Computed values

| formula | case | method | remark | net growth per cycle of iridium at a deposition temperature of 100 °C [atoms/nm²] |
|---|---|---|---|---|
| Ir(C2H4)2(acac)/purge/O3/purge/H2/purge cycle for thermal ALD of Ir on Ir(111) | doses: 10 Pa for 2 s then 100 Pa for 10 s then 100 Pa for 10 s, with 5 s purges, acac: acetylacetonate | a mean-field microkinetic model on r²SCAN+rVV10//rev-vdW-DF2 (worse than guessing on published processes) | this model missed its lab check; the model has no sink for the precursor's carbon, so any that stays limits growth; no growth of Ir; that may be false, as this functional puts deposition too far uphill | 0.14 |